{"formula": "second intermediate for Si-N bond breaking in Si3N4 wet etching by aqueous H₃PO₄ (cluster model Si(NHSiH₃)₂F-NHSiH₃)", "case": "3 further explicit waters, etchant at 1 mol/L, associative path; at this point: adduct", "xc": "B3LYP-D4/C-PCM", "Si-N distance (bond to the leaving group) [Å]": 1.719, "Si-O distance (new bond) [Å]": 1.704, "angle between the new bond and the bond to the leaving group [degrees]": 119}
{"formula": "third transition state in the aqueous cleavage of the Si-N bond of Si(OH)2-NH in the ring Si(OH)2NH(SiH2NH)3 (a cluster model of silicon nitride) by F⁻", "case": "3 further explicit waters, etchant at 1 mol/L, associative path; at this point: Si-N breaks and H transfer", "xc": "B3LYP-D4/C-PCM", "Si-N distance (bond to the leaving group) [Å]": 2.101, "magnitude of the imaginary frequency [cm-1]": 752}
{"formula": "first transition state (TS1) for HF₂⁻ attack on Si(NH₂)₃-NHSi(CH₃)₃ (a cluster representing SiCN) leading to Si–N bond rupture in water", "case": "3 further explicit waters, etchant at 1 mol/L, associative path; at this point: Si-F forms", "xc": "B3LYP-D4/C-PCM", "Si-N distance (bond to the leaving group) [Å]": 1.708, "magnitude of the imaginary frequency [cm-1]": 146, "Si-F distance (forming bond) [Å]": 2.280, "angle between the forming bond and the bond to the leaving group [degrees]": 82}
{"formula": "gas-phase reaction Si(CH3)3(N(CH3)2) + Si(OH)(NH2)3 → Si(CH3)3(OSi(NH2)3) + HN(CH3)2", "case": "second reactant: a molecular model of a silanol on nitride; surface modeled: silicon nitride", "xc": "ωB97X-D3(BJ)", "Si-N distance (reacting bond in the first reactant) [Å]": 1.74, "Si-N Mayer bond order (reacting bond in the first reactant)": 1.07, "Hirshfeld charge on the Si in the first reactant [e]": 0.41, "H-O distance (reacting bond in the second reactant) [Å]": 0.96, "H-O Mayer bond order (reacting bond in the second reactant)": 0.94}
{"formula": "gaseous Si(NMe2)3(acac)", "case": "acac: acetylacetonato", "xc": "PBE0-D3(BJ)", "Si-N distance (centre to ligand) [Å]": 1.702, "shortest Si-O distance (centre to ligand) [Å]": 1.676, "longest Si-O distance (centre to ligand) [Å]": 5.540, "intrinsic atomic orbital charge on the central Si [e]": 1.56, "Bader charge on the central Si [e]": 3.19}
{"formula": "first intermediate in the aqueous cleavage of the Si-N bond of Si(NH2)3-NH2 (a cluster model of silicon nitride) by HO2⁻ (keeping its O-O bond)", "case": "3 further explicit waters, etchant at 1 mol/L, associative path; at this point: adduct", "xc": "B3LYP-D4/C-PCM", "Si-N distance (bond to the leaving group) [Å]": 1.776, "Si-O distance (new bond) [Å]": 1.896, "angle between the new bond and the bond to the leaving group [degrees]": 87}
{"formula": "second transition state in the aqueous cleavage of the Si-N bond of SiF-NH at a corner of the cage Si4(NH)6, whose other corners bear H (a cluster model of silicon nitride) by water", "case": "3 further explicit waters, in pure water, associative path; at this point: Si-N breaks", "xc": "B3LYP-D4/C-PCM", "Si-N distance (bond to the leaving group) [Å]": 2.476, "magnitude of the imaginary frequency [cm-1]": 141}
{"formula": "the fourth intermediate in the aqueous cleavage of the Si-N bond of Si(NH2)3-NHSiH3 (a cluster model of silicon nitride) by water (helped by NH4⁺)", "case": "3 further explicit waters, etchant at 1 mol/L, associative path; at this point: adduct", "xc": "B3LYP-D4/C-PCM", "Si-N distance (bond to the leaving group) [Å]": 1.863, "Si-O distance (new bond) [Å]": 1.591, "angle between the new bond and the bond to the leaving group [degrees]": 114}
{"formula": "second TS of Si-N bond scission by the H₂PO₄⁻ ion in aqueous solution (Si(NHSiH₃)₂(OH)-NHSiH₃ cluster model of silicon nitride)", "case": "3 further explicit waters, etchant at 1 mol/L, associative path; at this point: Si-N breaks", "xc": "B3LYP-D4/C-PCM", "Si-N distance (bond to the leaving group) [Å]": 2.624, "magnitude of the imaginary frequency [cm-1]": 89}
{"formula": "the third intermediate in the aqueous cleavage of the Si-N bond of SiF3-N(SiH3)2 (a cluster model of silicon nitride) by water (helped by ethylenediamine)", "case": "3 further explicit waters, etchant at 1 mol/L, associative path; at this point: adduct", "xc": "B3LYP-D4/C-PCM", "Si-N distance (bond to the leaving group) [Å]": 1.862}
{"formula": "gaseous Si(NH2)3(NMe2)", "xc": "PBE0-D3(BJ)", "Si-N distance (centre to ligand) [Å]": 1.720, "intrinsic atomic orbital charge on the central Si [e]": 1.53, "Bader charge on the central Si [e]": 3.16}
{"formula": "the second transition state in the aqueous cleavage of the Si-N bond of SiF3-NH2 (a cluster model of silicon nitride) by HF2⁻", "case": "3 further explicit waters, etchant at 1 mol/L, associative path; at this point: 2 H transfers", "xc": "B3LYP-D4/C-PCM", "Si-N distance (bond to the leaving group) [Å]": 1.770, "magnitude of the imaginary frequency [cm-1]": 778}
{"formula": "the fifth intermediate in the aqueous cleavage of the Si-N bond of Si(NH2)2F-NHSiH3 (a cluster model of silicon nitride) by HF2⁻", "case": "2 further explicit waters, etchant at 1 mol/L, associative path; at this point: adduct", "xc": "B3LYP-D4/C-PCM", "Si-N distance (bond to the leaving group) [Å]": 2.049}
{"formula": "intermediate in the aqueous cleavage of the Si-N bond of Si(NH2)3-N(SiH3)2 (a cluster model of silicon nitride) by OH⁻ with N(CH3)4⁺", "case": "3 further explicit waters, etchant at 1 mol/L, its parts already together, associative path; at this point: adduct", "xc": "B3LYP-D4/C-PCM", "Si-N distance (bond to the leaving group) [Å]": 1.798, "Si-O distance (new bond) [Å]": 1.826, "angle between the new bond and the bond to the leaving group [degrees]": 86}
{"formula": "third intermediate in the aqueous cleavage of the Si-N bond of Si(NH2)3-N(CH3)SiH3 (a cluster model of SiCN) by HF2⁻", "case": "3 further explicit waters, etchant at 1 mol/L, associative path; at this point: adduct", "xc": "B3LYP-D4/C-PCM", "Si-N distance (bond to the leaving group) [Å]": 2.102, "Si-F distance (new bond) [Å]": 1.725, "angle between the new bond and the bond to the leaving group [degrees]": 177}
{"formula": "the transition state of the gas-phase reaction Si(CH3)3(N(CH3)2) + cyclo[NHSiH2NHSiH2] → Si(CH3)3(cyclo[NSiH2NHSiH2]) + HN(CH3)2", "case": "singlet path; second reactant: a molecular model of a silazane ring of two Si; surface modeled: silicon nitride", "xc": "ωB97X-D3(BJ)", "Si-N distance (breaking bond) [Å]": 1.90, "Si-N Mayer bond order (breaking bond)": 0.74, "H-N distance (breaking bond) [Å]": 1.60, "H-N Mayer bond order (breaking bond)": 0.22, "Si-N distance (forming bond) [Å]": 2.43, "Si-N Mayer bond order (forming bond)": 0.34}
{"formula": "third transition state in the aqueous cleavage of the Si-N bond of Si(NHSiH3)2(OH)-NHSiH3 (a cluster model of silicon nitride) by water (helped by H2PO4⁻)", "case": "3 further explicit waters, etchant at 1 mol/L, associative path; at this point: Si-N breaks", "xc": "B3LYP-D4/C-PCM", "Si-N distance (bond to the leaving group) [Å]": 2.329, "magnitude of the imaginary frequency [cm-1]": 98}
{"formula": "first saddle point along the path for aqueous-phase Si–N cleavage by OH⁻ in a Si(NHSiH₃)₃–NH₂ cluster representing silicon nitride", "case": "3 further explicit waters, etchant at 1 mol/L, associative path; at this point: Si-O forms", "xc": "B3LYP-D4/C-PCM", "Si-N distance (bond to the leaving group) [Å]": 1.751, "magnitude of the imaginary frequency [cm-1]": 123, "Si-O distance (forming bond) [Å]": 2.569, "angle between the forming bond and the bond to the leaving group [degrees]": 79}
{"formula": "third transition state in the aqueous cleavage of the Si-N bond of Si(OSiH3)(NH2)2-NHSiH3 (a cluster model of silicon oxynitride) by H3PO4", "case": "3 further explicit waters, etchant at 1 mol/L, associative path; at this point: Si-O forms", "xc": "B3LYP-D4/C-PCM", "Si-N distance (bond to the leaving group) [Å]": 1.735, "magnitude of the imaginary frequency [cm-1]": 132, "Si-O distance (forming bond) [Å]": 2.272, "angle between the forming bond and the bond to the leaving group [degrees]": 167}
{"formula": "first intermediate of Si-N bond cleavage by OH⁻ in the silicon nitride cluster model Si(NHSiH₃)(NH₂)₂-NH₂ in aqueous solution", "case": "3 further explicit waters, etchant at 1 mol/L, associative path; at this point: adduct", "xc": "B3LYP-D4/C-PCM", "Si-N distance (bond to the leaving group) [Å]": 1.782, "Si-O distance (new bond) [Å]": 1.825, "angle between the new bond and the bond to the leaving group [degrees]": 87}
{"formula": "the transition state of the gas-phase reaction Hf(N(CH3)2)3Cp + cyclo[OSiH2OSiH2] → Hf(OSiH2OSiH2N(CH3)2)(N(CH3)2)2Cp", "case": "singlet path, step 2 of 2; second reactant: a molecular model of a siloxane ring of two Si; surface modeled: silica", "xc": "ωB97X-D3(BJ)", "Si-N distance (bond that the reaction forms) [Å]": 1.87, "Si-N Mayer bond order (bond that the reaction forms)": 0.77}
{"formula": "first activated complex formed as H₃PO₄ breaks the Si–N bond of Si(NH₂)₃–N(SiH₃)₂ (a cluster mimicking silicon nitride) in aqueous medium", "case": "3 further explicit waters, etchant at 1 mol/L, associative path; at this point: Si-O forms", "xc": "B3LYP-D4/C-PCM", "Si-N distance (bond to the leaving group) [Å]": 1.720, "magnitude of the imaginary frequency [cm-1]": 40, "Si-O distance (forming bond) [Å]": 2.715, "angle between the forming bond and the bond to the leaving group [degrees]": 85}
{"formula": "fourth intermediate in the aqueous cleavage of the Si-N bond of Si(NH2)3-N(SiH3)2 (a cluster model of silicon nitride) by HF with H3O⁺", "case": "3 further explicit waters, etchant at 1 mol/L, its parts already together, associative path; at this point: adduct", "xc": "B3LYP-D4/C-PCM", "Si-N distance (bond to the leaving group) [Å]": 1.809}
{"formula": "fifth transition state in the aqueous cleavage of the Si-N bond of Si(NH2)2(OH)-NHSiH3 (a cluster model of silicon nitride) by acetic acid", "case": "3 further explicit waters, etchant at 1 mol/L, associative path; at this point: H transfer", "xc": "B3LYP-D4/C-PCM", "Si-N distance (bond to the leaving group) [Å]": 1.901, "magnitude of the imaginary frequency [cm-1]": 854}
{"formula": "transition state 3 for aqueous-phase rupture of the Si–N bond by H₂SO₄ in a Si(NHSiH₃)₂(OH)-NHSiH₃ cluster representing silicon nitride", "case": "3 further explicit waters, etchant at 1 mol/L, its parts already together, associative path; at this point: Si-N breaks", "xc": "B3LYP-D4/C-PCM", "Si-N distance (bond to the leaving group) [Å]": 2.639, "magnitude of the imaginary frequency [cm-1]": 96}
{"formula": "the intermediate in the aqueous cleavage of the Si-N bond of Si(OH)3-NH2 (a cluster model of silicon nitride) by water (helped by F⁻)", "case": "3 further explicit waters, etchant at 1 mol/L, associative path; at this point: adduct", "xc": "B3LYP-D4/C-PCM", "Si-N distance (bond to the leaving group) [Å]": 1.957}
{"formula": "transition state of the gas-phase reaction Si(CH3)3(NHSi(CH3)3) + Si(OH)(OSiH3)3 → Si(OH)(CH3)3 + Si(CH3)3(NHSi(OSiH3)3)", "case": "singlet path; second reactant: a molecular model of a lone silanol; surface modeled: silica", "xc": "ωB97X-D3(BJ)", "Si-N distance (forming bond) [Å]": 1.80, "Si-N Mayer bond order (forming bond)": 0.89}
{"formula": "gas-phase reaction Si(CH3)2(N(CH3)2)2 + SiCl(OSiH3)3 → SiCl(CH3)2(N(CH3)2) + Si(OSiH3)3(N(CH3)2)", "case": "second reactant: a molecular model of a chloride; surface modeled: silica", "xc": "ωB97X-D3(BJ)", "Si-N distance (reacting bond in the first reactant) [Å]": 1.73, "Si-N Mayer bond order (reacting bond in the first reactant)": 1.09, "Hirshfeld charge on the Si in the first reactant [e]": 0.43, "Si-Cl distance (reacting bond in the second reactant) [Å]": 2.06, "Si-Cl Mayer bond order (reacting bond in the second reactant)": 1.12, "Hirshfeld charge on the Si at the reaction site in the second reactant [e]": 0.57}
{"formula": "third transition state in the aqueous cleavage of the Si-N bond of Si(OH)3-NHSiH3 (a cluster model of silicon nitride) by F⁻", "case": "3 further explicit waters, etchant at 1 mol/L, associative path; at this point: H transfer", "xc": "B3LYP-D4/C-PCM", "Si-N distance (bond to the leaving group) [Å]": 2.056, "magnitude of the imaginary frequency [cm-1]": 727}
{"formula": "first intermediate formed when aqueous H₂SO₄ cleaves the Si-N bond of the silicon nitride model cluster SiF₃-N(SiH₃)₂", "case": "3 further explicit waters, etchant at 1 mol/L, its parts already together, associative path; at this point: adduct", "xc": "B3LYP-D4/C-PCM", "Si-N distance (bond to the leaving group) [Å]": 1.723, "Si-O distance (new bond) [Å]": 1.749, "angle between the new bond and the bond to the leaving group [degrees]": 123}
{"formula": "the fifth transition state in the aqueous cleavage of the Si-N bond of SiF3-N(SiH3)2 (a cluster model of silicon nitride) by H2PO4⁻", "case": "3 further explicit waters, etchant at 1 mol/L, associative path; at this point: H transfer", "xc": "B3LYP-D4/C-PCM", "remark": "the vibrations don't confirm a saddle", "Si-N distance (bond to the leaving group) [Å]": 1.984}
{"formula": "the second transition state in the aqueous cleavage of the Si-N bond of SiF3-N(SiH3)2 (a cluster model of silicon nitride) by F⁻ with NH4⁺", "case": "3 further explicit waters, etchant at 1 mol/L, its parts already together, associative path; at this point: Si-O forms", "xc": "B3LYP-D4/C-PCM", "Si-N distance (bond to the leaving group) [Å]": 1.764, "magnitude of the imaginary frequency [cm-1]": 63, "Si-O distance (forming bond) [Å]": 2.751, "angle between the forming bond and the bond to the leaving group [degrees]": 80}